r²SCAN with HSE06 band edges predicts that V_Nb in trigonal NbLiO₃ (remark: further charges may be stable) has an unpaired electron count at charge +3 of 2, an unpaired electron count at charge +2 of 1, an unpaired electron count at charge 0 of 1 and an unpaired electron count at charge -5 of 0.00.

HSE gives the (101̄4) surface plane of CrInF₆ [#148] (top layer F, then F and InCrF₂, from the bulk band edges) an electron affinity (EA) of 5.07 eV.

r²SCAN gives the (001) surface plane of Ni₃Ca₂ [#64] (top layer Ni, then Ca and, on the other side, top layer Ca, then 2 Ni) a mean surface excess energy per unit area of 1.37 J/m2 and a mean direction-averaged surface stress (tensile positive) of 1.8 N/m.

r²SCAN with HSE06 band edges gives Mg_Al in Al₅Bi₃O₁₂ [#230] (16a (0, 0, 0), allowed μ_i giving the lowest defect ΔH_f) (remark: further charges may be stable) a ΔH_f (E_F = E_VBM + E_g/2) of -0.79 eV.

r²SCAN gives Zn(BF4)F [C2/c] an energy above the hull (EAH) of 0.0 meV per atom, a cohesive energy (E_coh) of 4.57 eV/atom and a D_calc of 3.40 g/cm^3.

r²SCAN with HSE06 band edges predicts that P vacancy in IrPTe [Pbca] (in the growth that favours it most) (remark: further charges may be stable) has a ΔH_f (E_F = E_VBM + E_g/2) of 1.70 eV.

r²SCAN gives a dilute Cu impurity in AlTi₃C₄ [#221] (remark: it replaces C) a solution energy at the solubility limit of 1.31 eV and a volume change of the host lattice of 9.4 Å³ per solute atom.

HSE gives V_Ba in podlesnoite (BaCa₂C₂O₆F₂) (remark: further charges may be stable) a (−2/−1) level relative to the valence band maximum of 1.09 eV and a (−2/−1) level's depth below the conduction band minimum of 5.68 eV.

r²SCAN gives the (310) surface plane of Ru₃Cu₂O₈ [#12] (top layer O, then RuO) an isotropic surface stress f (tensile positive) of 0.2 N/m.

r²SCAN with HSE06 band edges gives V_As in PbAs₂O₆ [#162] a (0/+1) level relative to the valence band maximum of 0.18 eV, a donor ionization energy (0/+1) of 3.67 eV, an acceptor ionization energy (−1/0) of 0.86 eV, a (−1/0) level's depth below the conduction band minimum of 3.00 eV, a (−2/−1) level relative to the valence band maximum of 1.41 eV and a (−2/−1) level's depth below the conduction band minimum of 2.45 eV.

r²SCAN+rVV10 predicts that the (101̄1) surface plane of ordered Ba₀.₅Sr₀.₅Se₀.₅S₀.₅ [#160] (top layer a half-occupied layer of Se, then Ba, from the bulk band edges) has an ionization potential of 5.05 eV.

r²SCAN with HSE06 band edges gives V_F in InCaF₅ [#15] (Wyckoff site 8f, x = 0.24, y = 0.03, z = 0.63) (remark: further charges may be stable) an unpaired electron count at charge +1 of 0.00, an unpaired electron count at charge 0 of 1 and an unpaired electron count at charge -1 of 0.00.

HSE predicts that the (As_Si–Sb_Si) defect complex in zincblende Si₀.₅Ge₀.₅ [#216] (alloy in an ordered configuration) (remark: shallow levels aren't counted) has an upper limit of the stable charge-state range of 2 e and a lower limit of the stable charge-state range of 1 e.

r²SCAN predicts that the (101̄1) surface plane of Pt₇Ca₁₀Si₃ [#193] (top layer a half-occupied layer of Pt, then Si, Ca, CaPt, Ca, Ca, Ca, Pt, PtSi, Pt, Ca, Ca, Ca, CaPt, Ca, Si, 2 Pt and Si) has a vacuum work function of 3.10 eV.

DD-RSH-CAM gives Geᵢ in TiGeO₄ [#14] a (+3/+4) level relative to the valence band maximum of 3.26 eV, a (+3/+4) level's depth below the conduction band minimum of 0.96 eV, a (+2/+3) level relative to the valence band maximum of 3.70 eV and a (+2/+3) level's depth below the conduction band minimum of 0.52 eV.

r²SCAN predicts that the (001) surface of Y2Ni2Sn [Immm] (ending in Y over Ni2Sn) has a vacuum work function of 2.33 eV.